Pd$_{3}$Pt$_{5}$B$_{4}$ (Cm) by DFT (LDA) (remark: doubtful: it includes the strain energy of another functional's geometry) -> energy of mixing from Pd2B and Pt2B in the Pnnm structure -20.75 meV/atom